First-principles data

Rb2CdU3S8 (R3m) by r²SCAN+rVV10 → Rb 4p PDOS per atom integrated over occupied states 6.0, mean energy of the filled rubidium 4p states measured from the valence band edge -11.52 eV, Cd 4d PDOS per atom integrated over occupied states 10, mean energy of the filled cadmium 4d states measured from the valence band edge -8.85 eV, U 6d PDOS per atom integrated over occupied states 2.3, U 5f PDOS per atom integrated over occupied states 2.9